{"compound": "Mg2CsI5", "space_group": "C2", "method": "DFT-r2SCAN", "bulk modulus [GPa]": 7}
{"compound": "TlLiGeF6", "space_group": "F-43m", "method": "DFT-PBEsol", "bulk modulus [GPa]": 34}
{"compound": "Zr3Se", "space_group": "Cmcm", "method": "MACE-MPA-0 (machine-learned potential)", "bulk modulus [GPa]": 129}
{"compound": "trirutile zinc tantalate", "method": "MACE-MPA-0 (machine-learned potential)", "bulk modulus [GPa]": 182}
{"compound": "Hf2Sc3N4", "space_group": "R-3m", "method": "PET-OMAD-S (machine-learned potential)", "bulk modulus [GPa]": 167}
{"compound": "Ba7Y3O2", "space_group": "Cmmm", "system": "on the lattice of Ba7In3O2", "method": "DFT-r2SCAN", "bulk modulus [GPa]": 28}
{"compound": "Be4KAs3", "space_group": "P4/mmm", "method": "PET-OMat-S (machine-learned potential)", "bulk modulus [GPa]": 45}
{"compound": "W2VTa", "space_group": "Fm-3m", "method": "DFT-PBEsol", "bulk modulus [GPa]": 262}
{"compound": "ordered YTe0.5S0.5", "space_group": "P6_3/mmc", "method": "HSE03", "bulk modulus [GPa]": 80}
{"compound": "In2YNaI6", "space_group": "R3", "method": "PET-OMat-S (machine-learned potential)", "bulk modulus [GPa]": 11}
{"compound": "Zn4Pd4ScYSr2", "space_group": "C2/m", "method": "PET-OMat-S (machine-learned potential)", "bulk modulus [GPa]": 57}
{"compound": "Ni3AuS", "space_group": "Pm-3m", "method": "DFT-r2SCAN", "bulk modulus [GPa]": 150}